Computed values

crystal, space group, system, theory, remark, result
the gas-phase dissociative ionization e⁻ + GeMe3(OtBu) → GeMe2(OtBu)⁺ + CH3 + 2 e⁻, -, -, PBE0-D3(BJ)//ωB97X-D3(BJ), not checked against measurements, thermochemical threshold E_th(0 K) 9.38 eV
vapor-phase elimination of atomic O from GeO(OH) to give Ge(OH), -, -, ωB97M-V//ωB97X-D3(BJ), not checked against measurements, bond cleavage energy at 0 K 4.03 eV
monoclinic gallium(III) oxide, -, "Zn on the Ga site, charge 0, spin 1/2, on the Ga site with 4 O at a mean 1.84 Å, about Cs symmetry, nucleus: Zn with 4 O at 1.89 to 2.02 Å, part of the defect, 2.02 Å from the atom with the most spin", DD-PBE0 on HSE06 geometries, the isotropic part lacks core polarization, a_iso(⁶⁷Zn) -17.9 MHz; ⁶⁷Zn dipolar hyperfine coupling T (A∥ = a_iso + 2T) 2.87 MHz
gas-phase dissociation Hf(tBu)(OMe)3⁺ → Hf(tBu)(OMe)2 + OCH3⁺ (rearranged), -, -, ωB97M-V//ωB97X-D3(BJ), not checked against measurements, 0 K dissociation energy 5.56 eV
α-aluminum oxide, -, "defect pair of C on the Al site and C on the O site, charge +3, C1 symmetry, local vibrational mode: the 2nd highest of 4, mainly a stretch of O-C", DFT (r2SCAN), "its lab check passed, but had no case like this; the structure may be metastable in r2SCAN", harmonic frequency 1102 1/cm; harmonic vibrational frequency with carbon-13 substituted for both of the defect's carbon-12 atoms 1071 1/cm; harmonic wavenumber after ¹⁶O → ¹⁸O isotopic substitution of one oxygen atom 1.38 Å from the defect's carbon 1093 1/cm
nitrogen incorporated in place of oxygen in an amorphous Ga-Zn-O network (Ga-to-Zn ratio of 5 to 1), -, "3-fold O site, pre-defect bonds to Ga of 1.82/1.84/1.95 Å", DD-PBE0, "a learned potential made the glass; not checked against measurements, and a related check on crystals missed; one site in one model; may include the glass's own relaxation; includes a lasting rearrangement of the glass", charge-state transition level (+/−) under the CBM 1.38 eV; charge-state transition level (+/−) referenced to the VBM 3.28 eV
normal Si-Si bond in the near-interface region of SiO2 on (001)-oriented Si (model 3), -, "1.6 Å into the Si from interface 1, total charge 0, reaction: Si-Si + H2 → Si-H + H-Si", DFT (r2SCAN), one path at one site in one model; the reactants have a lower arrangement; not checked against measurements, relative energy of the initial state (zero: separated neutral site and H2 gas molecule) 0.81 eV
a-InZnO (In:Zn = 2:1), -, "O atom (bonded to 2 In and 2 Zn at 1.95 to 2.32 Å), melt-quench model no. 1, without defects", HSE06 on r2SCAN geometries, "such values missed their lab check; a learned potential made the glass; the sign means little, as η is near 1", NQCC C_Q for ¹⁷O -1.84 MHz
reaction [Co(H2O)6]²⁺ + C3H4N2 ⇌ [Co(C3H4N2)(H2O)5]²⁺ + H2O in aqueous solution, -, "ligand, in any protonation state: imidazole", ωB97M-V/SMD//B3LYP-D4 with 12 explicit outer waters, this method missed its lab check; the method's mean absolute error on like measurements is 1.8 log units, log₁₀ K_bind (25 °C) 4.2; ΔG°_rxn(25 °C) -23.9 kJ mol⁻¹
alpha-quartz silicon dioxide, -, "defect pair of F on the O site and P on the Si site, charge 0, C1 symmetry, local vibrational mode: the highest of 3, mostly of atoms other than the defect's P and F, in a phonon gap", DFT (r2SCAN), "its lab check passed, but had no case like this", harmonic frequency 960 1/cm
InGaZnO4 in the amorphous state, -, "Zn atom (bonded to 5 O; 3.48 Å from the defect) at an O vacancy (charge 0; the missing O was bonded to 2 Ga and 1 Zn; nearest metals Ga at 2.3 Å, Zn at 2.7 Å, Ga at 3.1 Å, Ga at 3.2 Å and Zn at 3.5 Å)", DFT (r2SCAN), such values missed their lab check; a learned potential made the glass; includes a lasting rearrangement of the glass, QCC C_Q for Zn-67 10.9 MHz; quadrupolar asymmetry parameter η_Q 0.55
a 3-atom Ti cluster on Ir(111), -, "lowest form found, unreacted with the surface", DFT-PBEsol, the same calculation in r2SCAN+rVV10 missed its lab check, "binding energy per atom relative to isolated adatoms (positive = bound) -0.31 eV; binding energy of one atom to the rest of the adsorbed cluster, relative to an isolated adatom (positive if bound) -0.49 eV; E_f/atom, referenced to the bulk metal -1.05 eV; E_b/n relative to isolated gas-phase atoms (positive = bound) 6.87 eV"
the gas-phase dissociative electron attachment e⁻ + InMe(nBu) → InMe + nBu⁻, -, -, B2GP-PLYP-D3(BJ)//ωB97X-D3(BJ), not checked against measurements, thermochemical threshold E_th(0 K) 0.98 eV
gaseous Si(vinyl)Cl2, -, name: dichloro(vinyl)silicon, r2SCAN-D4//ωB97X-D3(BJ), not checked against measurements, vertical ionization energy 8.28 eV; adiabatic ionisation potential (AIP) 7.20 eV; vertical first electron affinity 1.29 eV; adiabatic electron affinity 2.07 eV; vertical electron detachment energy of the anion 2.89 eV
Ru located at the Σ5 (001) twist grain boundary of fcc Cu, -, area per solute atom of 0.64 nm², DFT (r2SCAN), this method missed its lab check, solute segregation energy to the lowest-energy site from a substitutional site in bulk Cu (negative if bound) -0.09 eV
the reaction NH3* → NH2* + H* on Ru(0001) precovered with 1.3 dmpd per nm², -, "1.59 nm² cell, dmpd: 2,4-dimethylpentadienyl", rev-vdW-DF2, -, breaking N-H bond distance at the TS 1.55 angstrom; magnitude of the TS imaginary frequency with the slab atoms held fixed 1144 1/cm; net adsorbate charge at the transition state from Bader analysis -0.29 e; zero-point energy correction to the forward activation energy -0.25 eV
*Rh(CH2CHCCH2) → *Rh + *CH2CHCCH2 on Rh(211), -, -, optB88-vdW//rev-vdW-DF2, this method puts whole depositions too far uphill, reaction energy with each species adsorbed separately 0.28 eV
silicon, -, "defect pair of a substitutional Ge dopant and H in an interstitial position, trigonal C_3v center, charge q = -1", HSE06 at r2SCAN's lattice, -, "H–Si bond length at the defect (64-site supercell, single k-point) 1.638 angstrom"
hexagonal ZnO (P63mc) in which Mo substitutes for 2.08% of the Zn (dopant concentration 8.8×10²⁰ cm⁻³), -, "regularly spaced neutral dopants, constrained to the pristine r2SCAN cell, no SO coupling", DFT (r2SCAN), the same calculation in HSE06 missed its lab check, "computed carrier-induced bandgap shift at matched electron density (undoped host, uniform neutralising background) -0.037 eV; increase in the optical gap ΔE_g,opt (undoped host, equal electron density in jellium) 1.621 eV; optical mass of the pristine host at the same free-electron density with compensating jellium 0.522 m_0; unscreened plasma energy ħω_p of the undoped host at the same electron density in jellium 2.16 eV"
gas-phase dissociative ionization e⁻ + Rh(allyl)(CO) → Rh(allyl)⁺ + CO + 2 e⁻, -, -, B2GP-PLYP-D3(BJ)//ωB97X-D3(BJ), not checked against measurements, thermochemical threshold E_th(0 K) 9.24 eV
non-crystalline In–Ga–Zn oxide with [In]:[Ga]:[Zn] = 1:1:2, -, "In atom (bonded to 4 O and 1 H; to 5 O without the defect; 1.82 Å from the defect) at an O vacancy holding one H (charge +1; as H on metal; the missing O was bonded to 3 In and 1 Zn; nearest metals Zn at 1.9 Å, In at 2.2 Å, In at 2.3 Å, In at 2.7 Å and Zn at 3.6 Å)", DFT (r2SCAN), "not checked against measurements; a learned potential made the glass; includes a lasting rearrangement of the glass; without the cell's charged background, about 0.2 eV higher per unit of positive charge; with the core hole its sign may differ", initial-state In 1s binding energy relative to the average for indium in the defect-free film 0.46 eV; initial-state In 1s core-level binding energy shift relative to the same atom in the defect-free structure 0.25 eV
"p(2×1)-O/Mo(110) (0.5 ML, threefold hollow)", -, "Hf atom (in C6H18HfN3; bonded to 3 N, and to 2 O of the surface) of reacted Hf(NMe2)4 (split into C6H18HfN3 (on Mo and O) and C2H6N (on Mo)), adsorbate coverage of 0.89 per nm²", RPBE ΔSCF on r2SCAN+rVV10 geometries, "its lab check passed, but had no case like this; its calibration, in a metal, may not carry over; other products may be lower; less sure for a transition metal in a compound", "Hf 4f7/2 BE (vs. E_F, one-point calibration to experiment) 15.43 eV"
tungsten disilicide, I4/mmm, "freestanding 0.23-nm-thick (110)-oriented thin film, thickness of 1 atomic plane", PBEsol on rescaled r2SCAN geometries, -, highest atom-resolved magnetic moment 1.33 μB; minimum atomic magnetic moment m_min (negative when opposite to the largest moment) -0.02 μB; signed sum of atomic magnetic moments in the 3-atom cell 1.29 μB
4H-silicon carbide, -, "defect pair of a C-on-Si antisite defect and O in an interstitial position, 4H polytype, charge 0, C1 symmetry, local vibrational mode: the highest of 6, an asymmetric C-O-Si stretch", PBEsol at r2SCAN's lattice, -, harmonic frequency 1213 1/cm